formula; case; theory; remark; result
hydroxylated α-cristobalite SiO2(101) (single silanols, 4.9 OH/nm²); "band of the bend of OH bonded to Si (mixed with the Si-O stretch of OH bonded to Si; one mode per cell) at the reacting site before the step O-Hf(C5H5)(NMe2)(OH)* + H2O → O-Hf(C5H5)(OH)2* + HNMe2 (earlier: HfCp(NMe2)3 binds at O-H and loses NMe2 as HNMe2, then H2O replaces the grafted group's NMe2 with OH, releasing HNMe2), simulation cell of 1.6 nm²"; rev-vdW-DF2; not checked against measurements; IR intensity per cell with the field normal to the surface 76 km/mol
(10-10) surface of AlN with one NH2 group bonded to each outermost aluminum and one hydrogen atom to each outermost nitrogen; band of the N-H stretch of NH bonded to Al and Hf (one mode per cell) at the reacting site after the step N-H* + N-Hf(NH2)3* → (N)2Hf(NH2)2* + NH3 (earlier: HfCl4 binds at N-H and loses Cl as HCl, then NH3 replaces the grafted group's Cl with NH2, releasing HCl (three times)), simulation cell of 0.9 nm²; r2SCAN+rVV10; "not checked against measurements; the product may have lower forms"; IR intensity per cell with the field normal to the surface 0.2 km/mol
hydroxyl-terminated monoclinic HfO2(-111) with 2.3 terminal and 2.3 bridged OH per nm²; "band of the skeletal bend at C bonded to Mo and O (mixed with the skeletal bend at Mo bonded to five C and O; the 2nd highest in wavenumber of 4 such; one mode per cell) at the reacting site after the step Mo(CO)6 → Mo(CO)5* + CO, simulation cell of 1.3 nm²"; PBEsol; "not checked against measurements; the product may have lower forms"; IR intensity per cell with the field normal to the surface 0.7 km/mol
amorphous Si3N4 with 4.3 NH2 and 4.3 NH per nm²; "band of the rock of NH2 bonded to Si (mixed with the wag of NH2 bonded to Hf and Si; the higher in wavenumber of 2 such; one mode per cell) at the reacting site after the step N-H* + HfCl4 → N-HfCl3* + HCl, 1.2 nm² cell"; rev-vdW-DF2; "not checked against measurements; one small patch, and a learned potential made the glass; the product may have lower forms"; IR intensity per cell with the field normal to the surface 0.9 km/mol
hydrogen-covered 2×1 silicon (001) surface; "band of the bend of H bonded to two Si (the lower in wavenumber of 2 such; one mode per cell) at the reacting site after the step H* + H* → H2(g) (with both atoms from the first of two neighbouring top atoms that aren't dimerised (SiH-H and SiH-H); each site atom also has an outer H), simulation cell of 2.4 nm²"; r2SCAN+rVV10; "not checked against measurements; the product may have lower forms"; IR intensity per cell with the field normal to the surface 0.0 km/mol
4H-SiC(0001), with one OH on each top Si atom; band of the O-H stretch of weakly hydrogen-bonded OH bonded to Si (6 modes per cell) at the reacting site after the step O-H* + MoO2Cl2 → O-MoO2Cl* + HCl, 1.0 nm² cell; PBEsol; "not checked against measurements; an idealized termination; the product may have lower forms"; IR intensity per cell with the field normal to the surface 140 km/mol
pristine Mo(110); band of the symmetric C-H stretch of CH3 bonded to N (one mode per cell) at the reacting site after the step SiMe3(NMe2) → SiMe3* + NMe2*, simulation cell of 1.1 nm²; rev-vdW-DF2; "not checked against measurements; the product may have lower forms"; IR intensity per cell with the field normal to the surface 1.1 km/mol
pristine Ir(111); band of the antisymmetric C-H stretch of CH2 bonded to C and Ir (one mode per cell) at the reacting site after the step Ru(EtCp)2 → C14H17Ru* + H* (Ru(EtCp)2 dissociates at a C-H bond of an ethyl's CH3), simulation cell of 1.0 nm²; r2SCAN+rVV10; "not checked against measurements; the product may have lower forms"; IR intensity per cell with the field normal to the surface 0.7 km/mol
pristine Ru(0001); band of the symmetric N-H stretch of NH2 bonded to two Ru (one mode per cell) at the reacting site after the step NH3 → NH2* + H* (NH3 dissociates at a bond to H), simulation cell of 1.0 nm²; r2SCAN+rVV10; "not checked against measurements; the product may have lower forms"; IR intensity per cell with the field normal to the surface 1.5 km/mol
hydroxylated α-Al2O3(0001), with 15.3 bridging OH per nm²; "band of the O-H stretch of weakly hydrogen-bonded OH bonded to two Al (the higher in wavenumber of 2 such; one mode per cell) at the reacting site before the step O-SiMe3* + TiCl4 → O-TiCl3* + SiMe3Cl (earlier: SiMe3(NMe2) binds at O-H and loses NMe2 as HNMe2), 1.4 nm² cell"; rev-vdW-DF2; not checked against measurements; IR intensity per cell with the field normal to the surface 54 km/mol
a-InGaZnO4 terminated by OH at an areal density of 6.9 nm⁻²; "band of the bend of OH bonded to Ga and In (the highest in wavenumber of 3 such; 2 modes per cell) at the reacting site after the step O-H* + MoO2Cl2 → O-MoO2Cl* + HCl, simulation cell of 1.2 nm²"; PBEsol; "not checked against measurements; one small patch, and a learned potential made the glass; the product may have lower forms; rough, from few k-points"; IIR per cell (in-plane, x + y) 220 km/mol